cooperite (platinum(II) sulfide), +1% biaxial strain in the (100) plane | PBEsol | lowest optical phonon at the zone centre (negative if imaginary): 105.7 cm⁻¹
trigonal tantalum zirconium nitride TaZrN2 (space group #156), at 4.5 GPa | PBE | calculated band gap: 0.00 eV